Simulation summary

germanium (Fd3̄m), under uniaxial strain perpendicular to (100), in-plane lattice parameters fixed by r2SCAN meta-GGA -> d(Ge–Ge) (most elongated Ge–Ge bond, tensile strain ε = 33%) 2.757 angstrom, d(Ge–Ge) (most elongated Ge–Ge bond, tensile strain ε = 36%) 2.787 angstrom, d(Ge–Ge) (most elongated Ge–Ge bond, tensile strain ε = 39%) 2.816 angstrom